First-principles data

(001) face of bare monoclinic WO$_3$, ordered monolayer of the phosphonic acid C11H25O3P (R-PO(OH)2 → RPO3H* + H*, R = undecyl, H* on a surface anion), molecular coverage 3.69 nm⁻², 2 per periodic cell | optB88-vdW on rev-vdW-DF2 geometries (remark: this kind of calculation missed its lab check; such changes were mostly too negative; protons moved, so the layer isn't quite the equation's product) | coating-induced vacuum level shift without band bending: -1.77 eV
amorphous SiOC (9 at.% C, no H, modeled as Si$_{42}$C$_{10}$O$_{64}$), one CO molecule | transition-state theory on r2SCAN+rVV10 (remark: not checked against measurements; the glass is a bond-switching model; for the intact gas, which may also react with the glass; uncertain by an order of magnitude or more; a real film may be far more permeable) | log10 P (P in mol m⁻¹ s⁻¹ Pa⁻¹, dilute gas, 25 °C, median of 5 cells): -24.4 | log10 P (P in mol m⁻¹ s⁻¹ Pa⁻¹, dilute gas, 200 °C, median of 5 cells): -21.1 | log10 P (P in mol m⁻¹ s⁻¹ Pa⁻¹, dilute gas, 400 °C, median of 5 cells): -19.3 | log10 P (P in mol m⁻¹ s⁻¹ Pa⁻¹, dilute gas, 900 °C, median of 5 cells): -17.4
wurtzite Al$_{0.75}$Sc$_{0.25}$N doped with 8.33% In on the cation sites, 0 GPa, one Al$_{32}$Sc$_{12}$In$_4$N$_{48}$ quasirandom supercell, lowest of the unconstrained ferroelectric switching paths found, 48 formula units | HSE06 on r2SCAN+rVV10 geometries (remark: not checked against measurements) | polarization switching barrier: 73.8 meV per formula unit
an isolated pair of neutral V and As atoms, lowest electronic state found, spin-unrestricted | scalar-relativistic r2SCAN (remark: spin-contaminated, so the true ground state's may differ) | N↑ − N↓ at 2 Å separation: 2